[rev-vdW-DF2//r2SCAN+rVV10] amorphous HfO₂ with 6.7 OH/nm², full inhibitor layer of hexamethyldisilazane (bound by SiMe3(NHSiMe3) + H* → SiC3H9* + SiC3H11N), 1.19 nm² slab cell, inhibitor loading 2.5 molecules/nm² (remark: r2SCAN+rVV10 missed its lab check on layers' densities and losses; one patch of a glass that a learned potential made; this layer may not form): mean ΔEr per molecule = -0.66 eV, reaction energy for re-adsorption of the most weakly bound molecule = -0.49 eV
[optB88-vdW//r2SCAN+rVV10] amorphous Si3N4 with 4.3 NH2 and 4.3 NH per nm², full inhibitor layer of 2,2,6,6-tetramethyl-3,5-heptanedione (enol) (bound by Hthd + NH2* → C11H19O2* + NH3), 1.16 nm² cell, 1.7 molecules per nm² (remark: r2SCAN+rVV10 missed its lab check on layers' densities and losses; one patch of a glass that a learned potential made; the slab has a lower form; this layer may not form): mean ΔEr per molecule = -0.77 eV, reaction energy for re-adsorption of the most weakly bound molecule = -1.01 eV
[rev-vdW-DF2//r2SCAN+rVV10] Ru(0001) (clean surface), full inhibitor layer of benzotriazole (bound by benzotriazole → C6H5N3*), 1.57 nm² slab cell, inhibitor loading 1.9 molecules/nm² (remark: r2SCAN+rVV10 missed its lab check on layers' densities and losses): mean ΔEr per molecule = -3.68 eV, reaction energy for re-adsorption of the most weakly bound molecule = -2.98 eV
[rev-vdW-DF2//r2SCAN+rVV10] W(110) (clean surface), full inhibitor layer of FC6H4NH2 (bound by FC6H4NH2 → C6H5NF* + ½ H2), 1.48 nm² slab cell, inhibitor loading 2.7 molecules/nm² (remark: r2SCAN+rVV10 missed its lab check on layers' densities and losses): mean ΔEr per molecule = -2.34 eV, reaction energy for re-adsorption of the most weakly bound molecule = -2.02 eV
[optB88-vdW//r2SCAN+rVV10] bare Cu(111), full inhibitor layer of methoxytrimethylsilane (bound by SiMe3(OMe) → SiC4H11O* + ½ H2), 1.48 nm² cell, 2.7 molecules per nm² (remark: r2SCAN+rVV10 missed its lab check on layers' densities and losses; the full layer is bonded otherwise than a lone molecule; the full layer is unfavourable at 200 °C and 100 Pa; this layer may not form): mean ΔEr per molecule = 0.09 eV, reaction energy for re-adsorption of the most weakly bound molecule = 0.03 eV
[optB88-vdW//r2SCAN+rVV10] Mo(110) (clean surface), full inhibitor layer of (dimethylamino)dimethyl(octyl)silane (bound by SiMe2(nOct)(NMe2) → SiC12H28N* + ½ H2), 1.54 nm² slab cell, inhibitor loading 2.6 molecules/nm² (remark: r2SCAN+rVV10 missed its lab check on layers' densities and losses): mean ΔEr per molecule = -1.50 eV, reaction energy for re-adsorption of the most weakly bound molecule = -0.96 eV
[optB88-vdW//r2SCAN+rVV10] amorphous Al₂O₃ with 7.2 OH/nm², full inhibitor layer of pivalic acid (bound by tBuCOOH + OH* → C5H9O2* + H2O), 1.11 nm² slab cell, inhibitor loading 3.6 molecules/nm² (remark: r2SCAN+rVV10 missed its lab check on layers' densities and losses; one patch of a glass that a learned potential made; the slab has a lower form): mean ΔEr per molecule = -0.68 eV, reaction energy for re-adsorption of the most weakly bound molecule = -0.32 eV
[ωB97M-V//r2SCAN+rVV10] Si(100)-2×1 fully covered by H–Si–Si–OH dimers with the same orientation along the row, full inhibitor layer of aniline (bound by aniline → C6H6N* + H*, opening a bond of the surface), 1.18 nm² slab cell, inhibitor loading 2.5 molecules/nm² (remark: r2SCAN+rVV10 missed its lab check on layers' densities and losses; this layer may not form): mean ΔEr per molecule = -1.00 eV, reaction energy for re-adsorption of the most weakly bound molecule = -0.81 eV